Crystal	Symmetry	System	Theory	Remark	net spin magnetisation per cell [μ_B]	Highest spin moment of any atom [μ_B]
CsNaC2	Pbcm	N substituting for C (5-fold site), 1 in 16	r2SCAN	doubtful: the moment doesn't fit the electron count, so bands are partly filled on this k-mesh	0.778	0.063
ordered Cs0.6Li0.4Br	No. 44	neutral Br monovacancy (3-fold site), simulation box of 30 atoms	r2SCAN	-	1	0.054
zinc silicate-II	-	Pd-on-Zn substitution, substituted fraction x = 1/12	LDA	-	1.999	1.271
chalcopyrite silver aluminium sulfide	No. 122	Lu-on-Ag substitution, substituted fraction x = 1/8	HSE06	doubtful	1.5	0.337